DFT results

DFT-r2SCAN run on InZrSc₂ (I4/mmm, No. 139), (100) surface, d_slab = 6.6 Å finished: mean distance to the closest neighbouring atom = 3.069 angstrom, geometric slab thickness excluding atomic radii = 4.385 angstrom, minimum interatomic distance = 2.983 angstrom
SOGGA11 run on disilver carbonate (Ag₂CO₃) (P2₁/m, No. 11), substitutional Ni impurity at the C site (Ni_C), substituted fraction x = 1/6 (remark: doubtful: the moment doesn't fit the electron count, so bands are partly filled on this k-mesh) finished: cell spin magnetic moment = 3.452 Bohr magnetons, maximum local spin moment = 1.829 Bohr magnetons
DFT-r2SCAN run on IrTiLiSi (F-43m, No. 216), substitutional Ca impurity at the Li site (Ca_Li), substituted fraction x = 1/16 finished: calculated largest gap near EF = 1.228 eV, calculated HOMO-LUMO energy gap ΔEHL = 0.000 eV
DFT-PBEsol run on NiCo₂B (C2, No. 5), substitutional Pd impurity at the Ni site (Pd_Ni), substituted fraction x = 1/8 finished: lattice parameter along the a axis = 11.91 angstrom, lattice parameter b = 4.126 angstrom, c-axis length = 8.455 angstrom, mean dopant–neighbour distance over the 13 closest atoms = 2.462 angstrom, lattice volume change on a per-atom basis = 1.815 %
MS2 run on YGe₂TaO₈ (I-4, No. 82), neutral Li at an interstitial site (Liᵢ), 24-site supercell finished: cell spin magnetic moment = 1 Bohr magnetons, maximum local spin moment = 0.358 Bohr magnetons
DFT-PBEsol run on Au3InSbBi (P21/m) finished: lowest zone-center optical phonon frequency (negative if imaginary) = 25.60 cm^-1
DFT-PBEsol run on Ga₅W₄Ta₂B₃ (C2, No. 5) finished: average DOS within approximately ±0.4 eV of the Fermi level = 0.470 states/eV per atom
HSE12 run on InV₄C₂Sb (P-6m2, No. 187), substitutional Ta impurity at the vanadium site (Ta_V) (site 2 of 2), substituted fraction x = 1/16 finished: average DOS within approximately ±0.4 eV of the Fermi level = 0.392 states/eV per atom